Simulation summary

We ran HSE06 on a tin substitutional on palladium (Sn(Pd)) (site 2 of 2) in TiAl3-type Pd3Ta (sublattice concentration 1/27) and found that its electronic DOS in a window of about ±0.4 eV centered on the Fermi energy is 0.326 states/eV per atom.